* delafossite CuO2Rh (#166): Boltzmann transport at a constant relaxation time (r2SCAN's bands fitted to HSE06's, with spin-orbit coupling) conductivity mass for p-type doping of 10²¹ cm⁻³ at 600 K 2.45 m₀, thermopower at 600 K for hole doping of 10²¹ cm⁻³ within the constant scattering time approximation 217 μV K⁻¹, best-to-worst-axis S²σ ratio at 600 K, at the electron concentration that maximises the best-axis S²σ 1.0, p-type PF_best/PF_worst at 600 K and the optimal doping for the best axis 5.5, Nv*K* at 600 K for an electron density of 10²¹ cm⁻³ 5.7, complexity factor Nv*K* for p-type doping of 10²¹ carriers/cm³ at 600 K 3.4